DFT results

## SrAg₂GaSi (I4mm)
HISS results
density of states within about 0.2 eV of the Fermi energy: 0.307 states/eV per atom

## LaZnGa (Ima2), on the lattice of LaZnAl
optB88-vdW results
density of states within about 0.2 eV of the Fermi energy: 0.445 states/eV per atom

## tungsten digermanide (WGe₂) (I4/mmm), +2% biaxial strain in the (001) plane, other dimensions held
OFR2 results
density of states within about 0.2 eV of the Fermi energy: 0.248 states/eV per atom
⟨v_F⟩: 4.197 10⁵ m/s
energy relative to the unstrained structure: 14.52 meV atom⁻¹
mean biaxial stress (tension positive): 8.515 GPa

## AgLaYAl (F-43m), on the lattice of MgLaYAl
DFT-r2SCAN results
density of states within about 0.2 eV of the Fermi energy: 0.822 states/eV per atom
⟨v_F⟩: 2.413 10⁵ m/s
intraband plasma frequency ω_p (isotropic average): 2.156 eV
direction-averaged resistivity scaling figure of merit (ρ_0λ): 24.23 10⁻¹⁶ Ω m²

## Zr₄PdHg (P4/mmm)
BLYP results
density of states within about 0.2 eV of the Fermi energy: 0.896 states/eV per atom

## ordered Si₀.₅Ge₀.₂₅Sn₀.₂₅ (P3m1)
WC results
density of states within about 0.2 eV of the Fermi energy: 0.138 states/eV per atom

## Ag₂Rh₃Zn (P4/mmm), on the lattice of Ag2Cu3Zn
DFT-r2SCAN results
density of states within about 0.2 eV of the Fermi energy: 1.086 states/eV per atom
spin polarization around the Fermi energy: -37.63 %
largest atomic spin magnetic moment: 0.800 μ_B

## V2MoTe6 (C2/m), -1.5% uniaxial strain along [010]
r2SCAN+D3(BJ) results
remark: doubtful
density of states within about 0.2 eV of the Fermi energy: 0.359 states/eV per atom